First-principles data

Q: What does DFT (r2SCAN) give for monoclinic Ca$_{2}$P$_{2}$Se$_{6}$ in P2$_{1}$/c?
A: The r2SCAN electronic dielectric constant is 6.13.

Q: What does DFT (r2SCAN) give for anti-bixbyite Be$_{3}$N$_{2}$?
A: The r2SCAN electronic dielectric constant is 4.31.

Q: What does DFT (r2SCAN) give for monoclinic Sn$_{3}$WO$_{6}$ in C2/c?
A: The r2SCAN electronic dielectric constant is 5.32.

Task: estimate the DFT (r2SCAN) result for monoclinic LaP$_{7}$ in P2$_{1}$/c.
Answer: r2SCAN electronic dielectric constant 12.72